Computed values

[PBEsol] AsGdOZn (R-3m, No. 166): largest atomic spin magnetic moment = 6.746 μ_B
[RPA@r2SCAN] B20 cobalt monogermanide (P213, No. 198): formation energy = -0.1 eV per atom
[r2SCAN] β-niobium monohydride: cell volume per atom = 10 A^3/atom
[r2SCAN] AlInTe3 (P21/m, No. 11): cell volume per atom = 37 A^3/atom